r²SCAN ΔSCF run on non-crystalline InGaZnO4, In atom (neighbours O at 2.11, 2.15, 2.17, 2.22, 2.27 and 2.29 Å; nearest metal In at 3.06 Å), quenched structure 8, no defects (remark: not checked against measurements; a learned potential made the glass) finished: core-level In 3d binding-energy shift (relative to its element's mean in the defect-free film) = -0.12 eV
PBE0-D3(BJ)//ωB97X-D3(BJ) run on gaseous AuCl(PMe3), name: chloro(trimethylphosphine)gold (remark: not checked against measurements; the ion is at best metastable) finished: anion vertical detachment energy (the anion is in loosely held pieces) = 2.55 eV
ωB97M(2)//PBE0-D3(BJ) run on the gas-phase reaction BHEt2 → BEt2 + H (remark: not checked against measurements) finished: bond dissociation enthalpy at 298 K = 434.0 kJ/mol
r²SCAN + Boltzmann transport with a constant mean free path run on Lu3Ru (space group Pnma), structure optimized with r2SCAN, axes chosen so that b > a > c (remark: this method missed its lab check; the bands' parts of the mean Hall coefficient nearly cancel, so unequal scattering could change even its sign) finished: apparent carrier density from the size of the mean Hall coefficient at 295 K = 0.841 ×10²² cm⁻³, Hall mobility at 295 K per nm of mean free path = 1.97 cm²/(V s)